Computed values

| formula | space group | system | theory | remark | result |
|---|---|---|---|---|---|
| excess helium atom in a-MoN | - | in one cell, at the most stable site, with nearby atoms N 2.13, N 2.22, N 2.23, Mo 2.28, N 2.28, Mo 2.68, Mo 2.73, Mo 2.85, Mo 2.88 Å away | DFT (r2SCAN) | a learned potential made the glass | He Bader charge -0.06 e; approximate V̄_He per atom 2.5 Å^3; maximum host-atom displacement (N atom) 0.10 Å |
| Pd | Fm-3m, cubic | He–vacancy complex, He coordinated by 12 Pd | DFT (r2SCAN) | run without spin, though r2SCAN would give the crystal moments | Bader charge on He -0.07 e; He Bader volume 5.8 Å^3 |
| Ta2N | P-31m, trigonal | interstitial He, additional low-energy He_i geometry, neighbours Ta ×4 and N ×3, nearest pristine-lattice Ta site at 1.44 Å | DFT (r2SCAN) | - | Bader charge on He -0.14 e; He Bader volume 3.9 Å^3 |
| Pt | Fm-3m | He migration by the interstitial mechanism, at the highest saddle for diffusion in three dimensions, He next to 4 Pt | DFT (r2SCAN) | run without spin, though r2SCAN would give the crystal moments | Bader charge on He -0.07 e; He Bader volume 3.3 Å^3 |
| a-Y2O3 | - | one He atom, site of lowest insertion energy in one supercell, nearest atom of the unperturbed glass 1.78 Å from its center, tightest contact He–O 2.42 Å, thermal motion neglected | r2SCAN+rVV10 | a learned potential made the glass; bonds of the glass change; counted from a lower form of the glass | He Bader charge -0.04 e; maximum atomic displacement of the glass 1.16 Å; ΔE_strain of the amorphous host 0.04 eV |
| excess helium atom in a-WN | - | in one cell, at the highest saddle of the easiest endless path, with nearby atoms W 1.76, N 1.79, N 2.05 Å away | DFT (r2SCAN) | a learned potential made the glass | He Bader charge -0.08 e; approximate V̄_He per atom 4.1 Å^3; maximum host-atom displacement (N atom) 0.25 Å |
| borosilicate glass with an atomic ratio B:Si = 4:15 (modeled as Si30B8O72) | - | one He atom, at one cell's bottleneck, in a ring of 8 Si, 3 B and 11 O atoms, centred 1.99 Å from the nearest atom of the undisturbed glass, closest contact He to O 2.34 Å, at the transition state | r2SCAN+rVV10 | the glass is a bond-switching model | He Bader charge -0.02 e; maximum atomic displacement of the glass 0.35 Å; ΔE_strain of the amorphous host 0.06 eV |
| excess helium atom in a-Ti35Si22N43 | - | in one cell, at the highest saddle of the easiest endless path, with nearby atoms Si 1.95, N 1.97, N 1.99, Si 2.09, N 2.25, Ti 2.34, Ti 2.93 Å away | DFT (r2SCAN) | a learned potential made the glass | He Bader charge -0.09 e; approximate V̄_He per atom 4.5 Å^3; change in total magnetic moment of the supercell when He is added 0.47 μ_B; maximum host-atom displacement (N atom) 0.40 Å |
| amorphous Hf2Si2O5N2 | - | one He atom, at one cell's bottleneck, in a ring of 2 Hf, 2 Si, 1 N and 3 O atoms, centred 1.87 Å from the nearest atom of the undisturbed glass, closest contact He to O 2.06 Å, at the transition state | r2SCAN+rVV10 | a learned potential made the glass | He Bader charge -0.05 e; maximum atomic displacement of the glass 0.22 Å; ΔE_strain of the amorphous host 0.23 eV |